Calculated properties

Task: estimate the rev-vdW-DF2 result for the reaction Ni(iPr-amd)* + H* → Ni* + HiPr-amd* on Ni/Si-terminated NiSi(010) (axes b < a < c) (HiPr-amd: N,N'-diisopropylacetamidine, iPr-amd: N,N'-diisopropylacetamidinate).
Answer: Ni-N bond length in the transition state (breaking bond) 3.40 Å, N-H separation at the saddle point for the nascent bond 1.40 Å, magnitude of the imaginary frequency at the transition state in the rigid-slab approximation 963 cm-1, net Bader charge on the adsorbate in the activated complex -0.84 e and zero-point vibrational energy correction to the forward reaction barrier -0.05 eV